DFT results

crystal	symmetry	system	theory	remark	result
W	Im-3m	vacancy-trapped phosphorus, equilibrated vacancies, P_PH3 = P_H2 = 1 bar, provided no compound phase forms	r2SCAN+rVV10 on rescaled r2SCAN geometries	not checked against measurements	common logarithm of the equilibrium P-to-host atom ratio in solid solution at 100 °C -14.0; common logarithm of the equilibrium P-to-host atom ratio in solid solution at 400 °C -7.0; common logarithm of the equilibrium P-to-host atom ratio in solid solution at 800 °C -3.6
Cu	Fm-3m	vacancy-trapped phosphorus, equilibrated vacancies, P_PH3 = P_H2 = 1 bar, provided no compound phase forms	r2SCAN+rVV10 on rescaled r2SCAN geometries	not checked against measurements; beyond the dilute limit, so only a formal value	common logarithm of the equilibrium P-to-host atom ratio in solid solution at 100 °C 4.0; common logarithm of the equilibrium P-to-host atom ratio in solid solution at 400 °C 2.9; common logarithm of the equilibrium P-to-host atom ratio in solid solution at 800 °C 2.5
NiSi	Pnma	interstitial P, P takes a site of Ni and pushes that atom out, under 1 bar of P2, if no compound forms	PBEsol on rescaled r2SCAN geometries	not checked against measurements	common logarithm of the equilibrium P-to-host atom ratio in solid solution at 100 °C -25.2; common logarithm of the equilibrium P-to-host atom ratio in solid solution at 400 °C -16.2; common logarithm of the equilibrium P-to-host atom ratio in solid solution at 800 °C -12.0
Ir	Fm-3m	vacancy-trapped phosphorus, equilibrated vacancies, P_PH3 = P_H2 = 1 bar, provided no compound phase forms	PBEsol on rescaled r2SCAN geometries	not checked against measurements	common logarithm of the equilibrium P-to-host atom ratio in solid solution at 100 °C -9.7; common logarithm of the equilibrium P-to-host atom ratio in solid solution at 400 °C -4.3
NiAl	Pm-3m	P_i center, in 1 bar PH3 + 1 bar H2, provided no compound precipitates	PBEsol on rescaled r2SCAN geometries	not checked against measurements	common logarithm of the equilibrium P-to-host atom ratio in solid solution at 100 °C -48.6; common logarithm of the equilibrium P-to-host atom ratio in solid solution at 400 °C -26.3; common logarithm of the equilibrium P-to-host atom ratio in solid solution at 800 °C -15.7
Mo	Im-3m	vacancy-trapped phosphorus, equilibrated vacancies, P_PH3 = P_H2 = 1 bar, provided no compound phase forms	r2SCAN+rVV10 on rescaled r2SCAN geometries	not checked against measurements; beyond the dilute limit, so only a formal value	common logarithm of the equilibrium P-to-host atom ratio in solid solution at 100 °C 4.5; common logarithm of the equilibrium P-to-host atom ratio in solid solution at 400 °C 3.2; common logarithm of the equilibrium P-to-host atom ratio in solid solution at 800 °C 2.8
Ru	P63/mmc	P_i center, in 1 bar PH3 + 1 bar H2, provided no compound precipitates	PBEsol on rescaled r2SCAN geometries	not checked against measurements; the small cell strains the interstitial, raising its energy	common logarithm of the equilibrium P-to-host atom ratio in solid solution at 100 °C -45.3; common logarithm of the equilibrium P-to-host atom ratio in solid solution at 400 °C -25.0; common logarithm of the equilibrium P-to-host atom ratio in solid solution at 800 °C -15.5
Rh	Fm-3m	P_i center, in 1 bar PH3 + 1 bar H2, provided no compound precipitates	RPBE on rescaled r2SCAN geometries	not checked against measurements	common logarithm of the equilibrium P-to-host atom ratio in solid solution at 100 °C -7.9; common logarithm of the equilibrium P-to-host atom ratio in solid solution at 400 °C -4.2; common logarithm of the equilibrium P-to-host atom ratio in solid solution at 800 °C -2.4
TiAl	P4/mmm	P_i center, p(P2) = 1 bar, compound formation neglected	RPBE on rescaled r2SCAN geometries	not checked against measurements; run without spin, though r2SCAN would give the crystal moments	common logarithm of the equilibrium P-to-host atom ratio in solid solution at 100 °C -8.2; common logarithm of the equilibrium P-to-host atom ratio in solid solution at 400 °C -6.9; common logarithm of the equilibrium P-to-host atom ratio in solid solution at 800 °C -6.3